Crystal	Method	W-C distance to the leaving ligand in the reactant [Å]	Total Wiberg-Mayer bond order to the leaving ligand	Relaxed force constant of the bond that breaks [N/m]	Bader charge on the leaving ligand in the reactant [e]	Electronic dissociation energy to unrelaxed fragments [kJ/mol]
the gas-phase reaction WMeCl5 → WCl5 + Me	PBE0-D3(BJ)	2.144	0.85	174	-0.22	218